Within HSE06, the (001) surface of In2HfO5 in Cmcm (10.7 Å film) is found to have a calculated E$_{g}$ (direct) of 3.567 eV. A neutral Si vacancy (V$_{\mathrm{Si}}$) in ThCr2Si2-type SrCo$_{2}$Si$_{2}$ (25-site supercell, all Δμ = 0 relative to the elemental phases) was studied in optB86b-vdW (remark: doubtful: it includes the strain energy of another functional's geometry), where its formation energy E$_{f}$ equals 3.26 eV. Ge substituting for P (site 4 of 8) in Ta3Nb5P8 in Cm (1 in 16) was studied in HSE06, where its density of states within about 0.4 eV of the Fermi energy equals 0.187 states/eV per atom. wolframite-type magnesium molybdate was studied in MACE-MPA-0+D3(BJ) (machine-learned potential), where its arithmetic mean of the Voigt and Reuss shear moduli equals 60.78 GPa, its aggregate Young's modulus Y (VRH) equals 158.4 GPa and its Poisson's ratio (Voigt–Reuss–Hill average) equals 0.303. Mg$_{2}$ZnO$_{3}$(010) in Cmmm (12.7 Å thick) was studied in HSE06, where its surface formation energy equals 0.83 J/m^2. Within HSE06, a neutral Zn vacancy (V$_{\mathrm{Zn}}$) (site 3 of 3) in Sr$_{4}$Zn$_{3}$Ga in Pmm2 (32-site supercell, all Δμ = 0 relative to the elemental phases) (remark: doubtful: it includes the strain energy of another functional's geometry) is found to have a formation energy E$_{f}$ of 0.67 eV. A (101) slab of BaMg (roughly 12 Å in thickness, outermost Ba sites occupied by Ca) was studied in HSE06, where its calculated band-gap energy equals 0.00 eV. Within PBEsol, Cs$_{2}$VF$_{4}$(001) in I4/mmm (21.9 Å thick) (remark: not the ground state; doubtful: the result may have an error that comes from the set-up or the analysis) is found to have a valence band maximum below the vacuum level of 1.31 eV.